DFT results

| formula | symmetry | theory | remark | result |
|---|---|---|---|---|
| Ti2N2F | I4/mmm | r2SCAN | - | N(E<sub>F</sub>) 0.39 per eV per atom |
| Cs2TeBr2F4 | I4/mmm | r2SCAN+rVV10 | - | E<sub>hull</sub> 91 meV atom⁻¹; cohesive energy of the solid 3.33 eV/atom; calculated density 3.81 g cm⁻³; ΔH<sub>f</sub> (incl. SOC) -2.151 eV/atom |
| BaMg2ZnSi | I4mm | r2SCAN | - | N(E<sub>F</sub>) 0.37 per eV per atom |
| Cr2TiO5 | C2/c | r2SCAN+U | - | mean atoms-in-molecules (AIM) basin volume for Cr 7.7 Å^3; mean atoms-in-molecules (AIM) basin volume for Ti 6.8 Å^3; mean atoms-in-molecules (AIM) basin volume for O 11.9 Å^3 |
| PdZnF<sub>5</sub> | C2/c | r2SCAN | - | mean Bader charge on zinc atoms 1.52 e; mean Bader charge on palladium atoms 1.62 e; mean Bader charge on fluorine atoms -0.63 e |
| Pd<sub>2</sub>BaP<sub>2</sub> | P4/mmm | r2SCAN | metallic, and in good metals electrons carry most of the heat | κ<sub>e</sub> (Wiedemann–Franz, 300 K) 42 W/m·K; ratio of bulk to shear moduli (K/G) 2.00; speed of longitudinal sound waves 4.11 km s⁻¹; S-wave velocity V<sub>S</sub> 2.25 km s⁻¹; average sound velocity 2.51 km s⁻¹; Debye temperature 271 K; minimum lattice thermal conductivity κ<sub>min</sub> 0.63 W/m·K |
| HfTaNi6 | P-6m2 | r2SCAN | - | electric field gradient V<sub>zz</sub> at Hf -10.1 ×10²¹ V/m²; hafnium electric field gradient (EFG) asymmetry parameter 0.00; absolute value of eQV_zz/h at the hafnium nucleus 824 MHz; highest Hf NQR frequency 177 MHz; electric field gradient V<sub>zz</sub> at Ta -12.5 ×10²¹ V/m²; tantalum electric field gradient (EFG) asymmetry parameter 0.00 |
| Sn<sub>3</sub>Ag<sub>2</sub>Br<sub>8</sub> | C2/m | r2SCAN+rVV10 | - | mean atoms-in-molecules (AIM) basin volume for Ag 22.3 Å^3; mean atoms-in-molecules (AIM) basin volume for Sn 23.7 Å^3; mean atoms-in-molecules (AIM) basin volume for Br 36.8 Å^3 |